With PBEsol at r²SCAN's lattice, we obtain for the silicon-manganese pair (Si_Ga–Mn_Ga) in wurtzite GaN (space group P63mc, hexagonal) (q = +1, point group Cs) an average Si–N bond length over 4 bonds to the defect Si of 1.784 angstrom.